DFT results

polar orthorhombic (Pca21) ZrO2 with Zn on 3.12% of the cation sites and W on 3.12% of the cation sites, stress-free, one quasi-random Zr30ZnWO64 cell, uniform polarization reversal through the tetragonal structure by LDA (remark: the same calculation in r2SCAN+rVV10 missed its lab check; real films switch at far lower fields) → intrinsic coercive field from the maximum slope of the switching path, forward 8.5 MV/cm, intrinsic coercive field from max. dE/dP along the path, backward switching 9.1 MV/cm
polar orthorhombic ZrO2 (space group Pca2₁), (101) film at +3% biaxial strain, uniform polarization reversal with the polar and spacer layers swapping roles by LDA (remark: the same calculation in r2SCAN+rVV10 missed its lab check; real films switch at far lower fields) → intrinsic coercive field from the maximum slope of the switching path, forward 4.1 MV/cm, intrinsic coercive field from max. dE/dP along the path, backward switching 3.9 MV/cm
polar Pca2₁ phase of Hf0.5Zr0.5O2 with 3.12 cat.% Zn and 3.12 cat.% W, stress-free, one quasi-random Hf15Zr15ZnWO64 cell, uniform polarization reversal with oxygen crossing the cation planes, through Pbcm by GGA-PBEsol (remark: the same calculation in r2SCAN+rVV10 missed its lab check; real films switch at far lower fields) → intrinsic coercive field from the maximum slope of the switching path, forward 16.2 MV/cm, intrinsic coercive field from max. dE/dP along the path, backward switching 16.0 MV/cm
polar Pca2₁ phase of HfO2 with 6.25 cat.% Gd and compensating vacancies on 1.56% of O sites, (001) film at -3% biaxial strain, one quasi-random Hf30Gd2O63 cell, uniform polarization reversal through the tetragonal structure by LDA (remark: the same calculation in r2SCAN+rVV10 missed its lab check; real films switch at far lower fields) → intrinsic coercive field from the maximum slope of the switching path, forward 13.6 MV/cm, intrinsic coercive field from max. dE/dP along the path, backward switching 9.9 MV/cm
polar Pca2₁ phase of ZrO2 with 6.25 cat.% Sr and 12.5 cat.% Ta, stress-free, one quasi-random Zr26Ta4Sr2O64 cell, uniform polarization reversal with oxygen crossing the cation planes, through Pbcm by r2SCAN+rVV10 (remark: this method missed its lab check; real films switch at far lower fields) → intrinsic coercive field from the maximum slope of the switching path, forward 12.7 MV/cm, intrinsic coercive field from max. dE/dP along the path, backward switching 13.5 MV/cm
Hf0.5Zr0.5O2 in the polar orthorhombic Pca2_1 structure with Al replacing 3.12% and Gd replacing 3.12% of the cations, charge-balanced by vacancies on 1.56% of the O sites, stress-free, one quasi-random Hf15Zr15AlGdO63 cell, uniform polarization reversal with the polar and spacer layers swapping roles by r2SCAN+rVV10 (remark: this method missed its lab check; another path to the same state is lower; real films switch at far lower fields) → intrinsic coercive field from the maximum slope of the switching path, forward 15.4 MV/cm, intrinsic coercive field from max. dE/dP along the path, backward switching 9.9 MV/cm
orthorhombic Pca2_1 HfO2:Sr (3.12% of cation sites) with compensating vacancies on 1.56% and additional uncompensated vacancies on 1.56% of the O sites, stress-free, one quasi-random Hf31SrO62 cell, uniform polarization reversal with oxygen crossing the cation planes, through Pbcm by LDA (remark: the same calculation in r2SCAN+rVV10 missed its lab check; real films switch at far lower fields) → intrinsic coercive field from the maximum slope of the switching path, forward 18.8 MV/cm, intrinsic coercive field from max. dE/dP along the path, backward switching 18.7 MV/cm
polar orthorhombic (Pca21) Hf0.5Zr0.5O2 with uncompensated vacancies on 1.56% of the O sites, (001) film at 0% biaxial strain, one quasi-random Hf16Zr16O63 cell, uniform polarization reversal with oxygen crossing the cation planes, through Pbcm by LDA (remark: the same calculation in r2SCAN+rVV10 missed its lab check; real films switch at far lower fields) → intrinsic coercive field from the maximum slope of the switching path, forward 16.4 MV/cm, intrinsic coercive field from max. dE/dP along the path, backward switching 16.3 MV/cm